compound & space group & theory & elongation of the equilibrium crystal habit & flatness of the equilibrium crystal habit & surface area fraction of the dominant form on the equilibrium crystal shape [%] & surface energy weighted by Wulff facet area fractions [J/m^2] & energy of formation for a particle 5 nanometres in size [eV/atom] & ECS sphericity \\
\hline
1T-VSe2 & P-3m1 & r²SCAN+rVV10 & 1 & 2.22 & 45 & 0.34 & -0.783 & 0.84 \\